We ran r²SCAN+rVV10//rev-vdW-DF2 on the reaction Ru(acac)* → Ru* + acac* on Ru(10-15) (acac: acetylacetonate) (remark: the same calculation in rev-vdW-DF2 missed its lab check) and found that its activation barrier from the adsorbed reactant is 0.61 eV.

When cyclo[C(C)CHCHCHCH]* + * → cyclo[C(C)CCHCHCH]* + H* over Ir(111) is calculated with rev-vdW-DF2 (remark: this method missed its lab check), the activation barrier from the adsorbed reactant is 0.98 eV.